DFT results

- P on Mo's site in free-standing monolayer 2H-MoTe2: r2SCAN+rVV10 stable defect charge q (E_F = midgap) 0.00 e
- Nb_Mo in free-standing monolayer 2H-MoS2 under 2% biaxial compressive strain: DFT-HSE06 stable defect charge q (E_F = midgap) -1 e, q_max (stable charge states) 0.00 e, stable charge state, min. -1 e
- C on S's site in free-standing monolayer WS2 (2H) under 4% biaxial tension: rev-vdW-DF2 stable defect charge q (E_F = midgap) 0.00 e
- interstitial Cu inside the layer in free-standing monolayer InSe: dielectric-dependent range-separated hybrid r2SCAN stable defect charge q (E_F = midgap) 1 e, q_max (stable charge states) 1 e, stable charge state, min. -1 e
- interstitial tungsten embedded within a suspended 2H-phase WSe2 monolayer subjected to 2% equibiaxial tension: r2SCAN+rVV10 stable defect charge q (E_F = midgap) 0.00 e
- iron atom replacing molybdenum in a free-standing 2H-MoSe2 monolayer: rev-vdW-DF2 stable defect charge q (E_F = midgap) 0.00 e
- an adatom of Si on free-standing monolayer h-BN: dielectric-dependent range-separated hybrid r2SCAN (remark: a charge is only barely stable) stable defect charge q (E_F = midgap) 0.00 e, q_max (stable charge states) 2 e, stable charge state, min. -1 e
- Re on Mo's site in free-standing monolayer MoSi2N4: dielectric-dependent range-separated hybrid r2SCAN stable defect charge q (E_F = midgap) 1 e, q_max (stable charge states) 1 e, stable charge state, min. 0.00 e